DFT results

V_O near the a-SiO2/1L-MoS2 interface, 4.5 Å into the amorphous SiO2 from interface 1, total charge 0, reaction: Si-Si + a free H atom → Si• + H-Si, or a bridge of H; r²SCAN+rVV10 (remark: one path at one site in one model; may include a change elsewhere in the stack; a doubtful saddle; no saddle lies above both ends; not checked against measurements); saddle-point energy relative to the neutral site and a free H atom -0.10 eV